formula	functional	Si-Cl distance in the transition state (breaking bond) [Å]	magnitude of the transition state's imaginary frequency (rigid slab) [cm-1]	net Bader charge on the adsorbate in the transition state [e]	zero-point correction to the forward barrier [eV]
the reaction SiCl2N(C(CH3)(NCH3))(CH3)* → SiClN(C(CH3)(NCH3))(CH3)* + Cl* on Ni/Si-terminated NiSi(111)	rev-vdW-DF2	2.72	90	-0.63	-0.01